polar orthorhombic (Pca21) Hf0.5Zr0.5O2 with Ti on 6.25% of the cation sites ((111) film at 0% biaxial strain, one quasi-random Hf15Zr15Ti2O64 cell, uniform polarization reversal through the tetragonal structure) was studied in r2SCAN+rVV10 (remark: not checked against measurements), where its polarisation switching barrier equals 57.3 meV per formula unit, its ΔE between final and initial polarization states, E$_{final}$ − E$_{initial}$, with dopants kept on their original sites equals 2.4 meV per formula unit, its spontaneous polarization P$_s$ (half the switched charge along c) equals 53.5 μC cm⁻² and its P$_s$ along the film normal equals 31.2 μC cm⁻². polar orthorhombic (Pca21) Hf$_{0.5}$Zr$_{0.5}$O$_2$ with Ca on 6.25% of the cation sites and W on 6.25% of the cation sites (unstressed, one Hf$_{14}$Zr$_{14}$Ca$_2$W$_2$O$_{64}$ SQS, +P to −P along the lowest unconstrained path located, 32 f.u. switched) was studied in HSE06 on r2SCAN+rVV10 geometries (remark: not checked against measurements), where its polarisation switching barrier equals 14.4 meV per formula unit. polar orthorhombic (Pca21) HfO2 with Y on 3.12% of the cation sites and Ta on 3.12% of the cation sites (stress-free, one quasi-random Hf30YTaO64 cell, uniform polarization reversal through the tetragonal structure) was studied in r2SCAN+rVV10 (remark: not checked against measurements), where its polarisation switching barrier equals 78.2 meV per formula unit, its ΔE between final and initial polarization states, E$_{final}$ − E$_{initial}$, with dopants kept on their original sites equals -1.7 meV per formula unit and its spontaneous polarization P$_s$ (half the switched charge along c) equals 53.8 μC cm⁻². Within r2SCAN meta-GGA, wurtzite AlN with Sc on 33.3% of the cation sites, with the dopants filling adjacent basal planes in turn (stress-free, Al32Sc16N48 cell, lowest unconstrained path found for polarization reversal in 48 formula units) (remark: not checked against measurements) is found to have a polarisation switching barrier of 58.2 meV per formula unit. Hf/C co-substituted wurtzite AlN (8.33% of cation sites Hf, 8.33% of anion sites C) (σ = 0, Al$_{44}$Hf$_4$C$_4$N$_{44}$ SQS (one configuration), homogeneous P reversal, wurtzite → h-BN-like → inverted wurtzite) was studied in r2SCAN+rVV10 (remark: not checked against measurements), where its polarisation switching barrier equals 191.9 meV per formula unit, its ΔE between final and initial polarization states, E$_{final}$ − E$_{initial}$, with dopants kept on their original sites equals 19.3 meV per formula unit and its spontaneous polarization P$_s$ (half the switched charge along c) equals 123.8 μC cm⁻². Within DFT (PBEsol), magnesium- and tantalum-codoped wurtzite AlN, with 25% and 12.5% of cation sites occupied, respectively ((0001)-oriented film at +2% biaxial strain, single Al$_{30}$Mg$_{12}$Ta$_6$N$_{48}$ special quasirandom structure, lowest unconstrained polarization-switching path found for 48 formula units) (remark: not checked against measurements) is found to have a polarisation switching barrier of 50.7 meV per formula unit. GaN (wurtzite), Sc content 16.7% of cation sites ((0001) thin film, in-plane biaxial strain +1%, one Ga$_{40}$Sc$_8$N$_{48}$ quasirandom supercell, homogeneous ferroelectric switching along the path through the planar h-BN-like configuration) was studied in HSE06 on r2SCAN+rVV10 geometries (remark: not checked against measurements), where its polarisation switching barrier equals 402.9 meV per formula unit. wurtzite-type Al$_{0.67}$Sc$_{0.33}$N substituted with zinc on 12.5% of the cation sites and compensating nitrogen vacancies on 4.17% of the nitrogen sites (σ = 0, Al$_{26}$Sc$_{16}$Zn$_6$N$_{46}$ SQS (one configuration), homogeneous P reversal, wurtzite → h-BN-like → inverted wurtzite) was studied in HSE06 on r2SCAN+rVV10 geometries (remark: not checked against measurements), where its polarisation switching barrier equals 49.2 meV per formula unit. Mg-doped wurtzite ZnO (25% of cations replaced), dopants in full columns along [0001] (Zn$_{36}$Mg$_{12}$O$_{48}$ cell relaxed to zero stress, spatially uniform P reversal passing through the layered hexagonal configuration) was studied in r2SCAN meta-GGA (remark: not checked against measurements), where its polarisation switching barrier equals 77.7 meV per formula unit and its ΔE between final and initial polarization states, E$_{final}$ − E$_{initial}$, with dopants kept on their original sites equals 0.0 meV per formula unit. wurtzite GaN with Sc on 50% of the cation sites, with the dopants filling adjacent basal planes in turn (stress-free, Ga24Sc24N48 cell, lowest unconstrained path found for polarization reversal in 48 formula units) was studied in HSE06 on r2SCAN+rVV10 geometries (remark: not checked against measurements), where its polarisation switching barrier equals 69.4 meV per formula unit. layered Sr-doped Pca2₁ HfO$_2$, Sr on 6.25% of cation sites filling adjacent cation planes ⊥ b in turn, with compensating vacancies on 3.12% of O sites (Hf$_{30}$Sr$_2$O$_{62}$ cell relaxed to zero stress, spatially uniform P reversal passing through the tetragonal configuration) was studied in r2SCAN+rVV10 (remark: not checked against measurements; the tetragonal structure is no minimum here, so the path may pass by others), where its polarisation switching barrier equals 100.2 meV per formula unit, its ΔE between final and initial polarization states, E$_{final}$ − E$_{initial}$, with dopants kept on their original sites equals 47.3 meV per formula unit and its spontaneous polarization P$_s$ (half the switched charge along c) equals 43.6 μC cm⁻². Al$_{0.83}$Sc$_{0.17}$N (wurtzite), Y content 8.33% of cation sites (σ = 0, Al$_{36}$Sc$_8$Y$_4$N$_{48}$ SQS (one configuration), homogeneous P reversal, wurtzite → h-BN-like → inverted wurtzite) was studied in r2SCAN meta-GGA (remark: not checked against measurements), where its polarisation switching barrier equals 163.1 meV per formula unit and its ΔE between final and initial polarization states, E$_{final}$ − E$_{initial}$, with dopants kept on their original sites equals 4.0 meV per formula unit. Within DFT-LDA, polar orthorhombic (Pca21) HfO2 with Zr on 25% of the cation sites, with the dopants filling adjacent cation planes in turn, normal to the polar phase's a axis (stress-free, Hf24Zr8O64 cell, uniform polarization reversal with the polar and spacer layers swapping roles) (remark: not checked against measurements; another path to the same state is lower) is found to have a polarisation switching barrier of 139.7 meV per formula unit. polar orthorhombic (Pca21) ZrO2 with La on 6.25% of the cation sites, Ge on 3.12% of the cation sites and compensating vacancies on 1.56% of the O sites (stress-free, one quasi-random Zr29La2GeO63 cell, uniform polarization reversal with oxygen crossing the cation planes, through Pbcm) was studied in HSE06 on r2SCAN+rVV10 geometries (remark: not checked against measurements), where its polarisation switching barrier equals 157.7 meV per formula unit. Within r2SCAN meta-GGA, Al$_{0.67}$Sc$_{0.33}$N (wurtzite), Y content 4.17% of cation sites (unstressed, one Al$_{30}$Sc$_{16}$Y$_2$N$_{48}$ SQS, +P to −P along the lowest unconstrained path located, 48 f.u. switched) (remark: not checked against measurements) is found to have a polarisation switching barrier of 60.3 meV per formula unit. Within DFT-LDA, polar orthorhombic (Pca21) ZrO2 with Ge on 6.25% of the cation sites ((111) film at -2% biaxial strain, one quasi-random Zr30Ge2O64 cell, uniform polarization reversal with the polar and spacer layers swapping roles) (remark: not checked against measurements; probably an upper bound) is found to have a polarisation switching barrier of 8.4 meV per formula unit. Within r2SCAN meta-GGA, polar orthorhombic (Pca21) ZrO$_2$ with Ba on 3.12% of the cation sites and compensating vacancies on 1.56% of the O sites (-3% biaxially strained (001) film, disorder represented by a single Zr$_{31}$BaO$_{63}$ SQS, concerted polarization flip via Pbcm as the oxygens pass between cations from one side of their plane to the other) (remark: not checked against measurements) is found to have a polarisation switching barrier of 100.3 meV per formula unit, a ΔE between final and initial polarization states, E$_{final}$ − E$_{initial}$, with dopants kept on their original sites of -0.1 meV per formula unit and a spontaneous polarization P$_s$ (half the switched charge along c) of 60.7 μC cm⁻². Within DFT (PBEsol), orthorhombic ZrO$_2$ (Pca21, No. 29) with 6.25% of its cations replaced by La, one (001) cation plane being filled before the adjacent one is started, and 1.56% of its O sites left vacant to balance the charge (unstressed, Zr$_{30}$La$_2$O$_{63}$ simulation cell, polarization switching of 32 f.u. along the lowest unconstrained path identified) (remark: not checked against measurements) is found to have a polarisation switching barrier of 16.4 meV per formula unit. Within HSE06 on r2SCAN+rVV10 geometries, Pca2_1 ZrO$_2$:(Gd,Ce) with 6.25% Gd and 3.12% Ce on the cation sublattice and 1.56% charge-compensating V_O on the O sublattice (cell relaxed to zero stress, single Zr$_{29}$Gd$_2$CeO$_{63}$ SQS, all units switched together via the tetragonal structure) (remark: not checked against measurements) is found to have a polarisation switching barrier of 29.8 meV per formula unit. polar orthorhombic (Pca21) ZrO$_2$ with Sc on 6.25% of the cation sites and compensating vacancies on 1.56% of the O sites ((111)-oriented film at -1% biaxial strain, single Zr$_{30}$Sc$_2$O$_{63}$ special quasirandom structure, lowest unconstrained polarization-switching path found for 32 formula units) was studied in DFT-LDA (remark: not checked against measurements; its saddle is one of uniform reversal), where its polarisation switching barrier equals 19.6 meV per formula unit. polar orthorhombic (Pca21) Hf0.75Zr0.25O2 (stress-free, one quasi-random Hf24Zr8O64 cell, lowest unconstrained path found for polarization reversal in 32 formula units) was studied in r2SCAN meta-GGA (remark: not checked against measurements), where its polarisation switching barrier equals 63.3 meV per formula unit. cerium-doped Hf$_{0.5}$Zr$_{0.5}$O$_2$ in the polar Pca2_1 phase, Ce on 6.25% of cation sites (0% biaxially strained (001) film, disorder represented by a single Hf$_{15}$Zr$_{15}$Ce$_2$O$_{64}$ SQS, concerted polarization flip via Pbcm as the oxygens pass between cations from one side of their plane to the other) was studied in DFT-LDA (remark: not checked against measurements), where its polarisation switching barrier equals 148.3 meV per formula unit, its ΔE between final and initial polarization states, E$_{final}$ − E$_{initial}$, with dopants kept on their original sites equals 0.0 meV per formula unit and its spontaneous polarization P$_s$ (half the switched charge along c) equals 68.8 μC cm⁻². Nb/N co-substituted polar orthorhombic Hf$_{0.5}$Zr$_{0.5}$O$_2$, Nb at 12.5% of the cation sublattice and N at 6.25% of the anion sublattice (zero external stress, single Hf$_{14}$Zr$_{14}$Nb$_4$O$_{60}$N$_4$ SQS cell, concerted ferroelectric switching by O migration across the cation layers via Pbcm) was studied in HSE06 on r2SCAN+rVV10 geometries (remark: not checked against measurements), where its polarisation switching barrier equals 154.8 meV per formula unit. Within r2SCAN+rVV10, zinc- and titanium-codoped wurtzite AlN, with 12.5% and 12.5% of cation sites occupied, respectively (unstressed, one Al$_{36}$Zn$_6$Ti$_6$N$_{48}$ SQS, +P to −P along the lowest unconstrained path located, 48 f.u. switched) (remark: not checked against measurements) is found to have a polarisation switching barrier of 77.9 meV per formula unit. cerium-doped ZrO$_2$ in the polar Pca2_1 phase, Ce on 6.25% of cation sites ((111) layer under equibiaxial strain of +2%, one Zr$_{30}$Ce$_2$O$_{64}$ special quasi-random cell, domain-wall-free polarization reversal through the tetragonal phase) was studied in r2SCAN+rVV10 (remark: not checked against measurements; the tetragonal structure is distorted), where its polarisation switching barrier equals 21.8 meV per formula unit, its ΔE between final and initial polarization states, E$_{final}$ − E$_{initial}$, with dopants kept on their original sites equals -2.4 meV per formula unit, its spontaneous polarization P$_s$ (half the switched charge along c) equals 44.8 μC cm⁻² and its P$_s$ along the film normal equals 25.5 μC cm⁻². Within DFT (PBEsol), polar orthorhombic (Pca21) Hf$_{0.5}$Zr$_{0.5}$O$_2$ with Y on 6.25% of the cation sites and compensating vacancies on 1.56% of the O sites (+3% biaxially strained (111) film, disorder represented by a single Hf$_{15}$Zr$_{15}$Y$_2$O$_{63}$ SQS, concerted polarization flip via Pbcm as the oxygens pass between cations from one side of their plane to the other) (remark: not checked against measurements) is found to have a polarisation switching barrier of 169.1 meV per formula unit, a ΔE between final and initial polarization states, E$_{final}$ − E$_{initial}$, with dopants kept on their original sites of -5.9 meV per formula unit and a spontaneous polarization P$_s$ (half the switched charge along c) of 74.0 μC cm⁻². polar orthorhombic (Pca21) Hf0.5Zr0.5O2 with Sn on 12.5% of the cation sites (stress-free, one quasi-random Hf14Zr14Sn4O64 cell, uniform polarization reversal with the polar and spacer layers swapping roles) was studied in DFT (PBEsol) (remark: not checked against measurements), where its polarisation switching barrier equals 54.8 meV per formula unit, its ΔE between final and initial polarization states, E$_{final}$ − E$_{initial}$, with dopants kept on their original sites equals 1.0 meV per formula unit and its spontaneous polarization P$_s$ (half the switched charge along c) equals 50.0 μC cm⁻². polar orthorhombic (Pca21) HfO$_2$ with N on 6.25% of the anion sites and compensating vacancies on 3.12% of the O sites (polarization flipped uniformly in a stress-free Hf$_{32}$O$_{58}$N$_4$ cell, polar layers and nonpolar spacers trading roles) was studied in DFT-LDA (remark: not checked against measurements), where its polarisation switching barrier equals 58.8 meV per formula unit, its ΔE between final and initial polarization states, E$_{final}$ − E$_{initial}$, with dopants kept on their original sites equals 40.6 meV per formula unit and its spontaneous polarization P$_s$ (half the switched charge along c) equals 49.6 μC cm⁻². Within HSE06 on r2SCAN+rVV10 geometries, cerium-doped HfO$_2$ in the polar Pca2_1 phase, Ce on 9.38% of cation sites (unstressed, one Hf$_{29}$Ce$_3$O$_{64}$ SQS, +P to −P along the lowest unconstrained path located, 32 f.u. switched) (remark: not checked against measurements) is found to have a polarisation switching barrier of 68.1 meV per formula unit. polar orthorhombic (Pca21) Hf0.5Zr0.5O2 with La on 6.25% of the cation sites and compensating vacancies on 1.56% of the O sites ((111) film at +2% biaxial strain, one quasi-random Hf15Zr15La2O63 cell, uniform polarization reversal with oxygen crossing the cation planes, through Pbcm) was studied in HSE06 on r2SCAN+rVV10 geometries (remark: not checked against measurements), where its polarisation switching barrier equals 171.2 meV per formula unit. Pca2_1 Hf$_{0.5}$Zr$_{0.5}$O$_2$:(Ga,Sc) with 6.25% Ga and 6.25% Sc on the cation sublattice and 3.12% charge-compensating V_O on the O sublattice (cell relaxed to zero stress, single Hf$_{14}$Zr$_{14}$Ga$_2$Sc$_2$O$_{62}$ SQS, all units switched together via the tetragonal structure) was studied in DFT (PBEsol) (remark: not checked against measurements; a more distorted form of the stress-free polar phase is lower; includes an atom's hop to another site), where its polarisation switching barrier equals 39.0 meV per formula unit, its ΔE between final and initial polarization states, E$_{final}$ − E$_{initial}$, with dopants kept on their original sites equals 28.2 meV per formula unit and its spontaneous polarization P$_s$ (half the switched charge along c) equals 44.9 μC cm⁻². Within DFT (PBEsol), calcium- and titanium-codoped wurtzite GaN, with 8.33% and 8.33% of cation sites occupied, respectively (σ = 0, Ga$_{40}$Ca$_4$Ti$_4$N$_{48}$ SQS (one configuration), homogeneous P reversal, wurtzite → h-BN-like → inverted wurtzite) (remark: not checked against measurements) is found to have a polarisation switching barrier of 325.6 meV per formula unit, a ΔE between final and initial polarization states, E$_{final}$ − E$_{initial}$, with dopants kept on their original sites of 7.8 meV per formula unit and a spontaneous polarization P$_s$ (half the switched charge along c) of 127.5 μC cm⁻².